Computed values

## intermetallic Y<sub>3</sub>Co<sub>2</sub>Ga (P4/mmm, #123)
r²SCAN results
lowest Γ-point phonon frequency excluding acoustic modes (imaginary reported as negative): 73.84 1/cm

## TiSnS<sub>4</sub> (titanium tin sulfide) (I-4, #82)
GGA-PBEsol results
effective mass of electrons: 0.64 m₀